Formula & Space group & Case & Theory & Remark & Result & experimental value \\
\hline
hexagonal ScIn$_{3}$C$_{3}$ & P6$_{3}$/mmc, No. 194 & - & GW (G0W0@HSE06) & - & calculated lowest direct bandgap 1.019 eV & - \\
monoclinic Sr$_{2}$CdGeN & P2$_{1}$/m, No. 11 & - & HSE06 & - & V/N 25.1 Å^3/atom & - \\
tetragonal WRu$_{8}$ & I4/mmm, No. 139 & - & PBEsol & - & compression modulus 339 GPa & - \\
orthorhombic MgTiN$_{2}$ & Pnma, No. 62 & - & PBEsol & - & calculated bandgap energy 0.56 eV & - \\
cubic Ni$_{3}$In & Pm-3m, No. 221 & - & HISS & - & V/N 12.8 Å^3/atom & - \\
trigonal SrBi$_{2}$O$_{6}$ & P-31m, No. 162 & at a pressure of 7.5 GPa & GLLB-SC & - & electron band mass 0.49 m0 & - \\
Sc3RhGaAl2SnGe & Ima2 & - & HSE06 & - & E$_{f}$ -0.88 eV/atom & - \\
hexagonal InBi & P-6m2, No. 187 & under uniaxial strain of +2% in the [0001] direction, other dimensions fixed & rev-vdW-DF2 & - & average v$_{F}$ 9.117 10⁵ m/s & - \\
Mo2WCo5Ni4 & Pmm2 & - & r²SCAN & doubtful: it includes the strain energy of another functional's geometry & E$_{f}$ 0.15 eV/atom & - \\
trigonal InB$_{2}$NSb$_{2}$ & P3m1, No. 156 & - & LDA & - & electronic density of states near the Fermi level (within about 0.2 eV) 0.078 states/eV per atom & - \\
Ta2O5 & Cmmm & - & r²SCAN & - & E$_{f}$ -3.10 eV/atom & Ta2O5 (β, orthorhombic): formation enthalpy = -2047.3 kJ/mol \\
monoclinic Cu$_{2}$HgSiSSe$_{3}$ & Cm, No. 8 & - & PBEsol+U+SOC & - & calculated lowest direct bandgap 0.350 eV & - \\
monoclinic C$_{10}$H$_{8}$As$_{3}$O$_{6}$Ta & C2, No. 5 & - & r²SCAN+D3(BJ) & doubtful & hole eff. mass (directional harmonic avg.) 5.933 m0 & - \\
tetragonal CaTiO$_{3}$ & - & uniaxial strain ε = -1.5% along [110] & CAM-B3LYP & - & calculated lowest direct bandgap 6.906 eV & unstrained CaTiO3 (orthorhombic perovskite, Pnma): smallest direct gap = 3.5 eV (Gamma-Gamma, approximate) \\
monoclinic Fe$_{3}$Pb$_{4}$ & C2/m, No. 12 & - & PBEsol & - & V/N 20.1 Å^3/atom & - \\
orthorhombic NbTa$_{5}$Mo$_{6}$ & Immm, No. 71 & - & r²SCAN+rVV10 & - & electronic density of states near the Fermi level (within about 0.4 eV) 0.731 states/eV per atom & - \\